Computed values

Formula & Space group & System & Functional & Volume [A^3/atom] \\
\hline
Co3Cu3Cd2N2 & P-4m2, no. 115 & biaxial ε∥ = +2.4%, (001) plane & GGA-PBE & 12.2 \\